Compound; Theory; d_min(N–Cu), adsorbate N to surface Cu [Å]; Carbon–hydrogen bond length in the adsorbate [Å]; C–C bond length in the adsorbate [Å]; Carbon–nitrogen bond length in the adsorbate [Å]
CH3CN on Cu(111); rev-vdW-DF2; 1.98; 1.10; 1.45; 1.16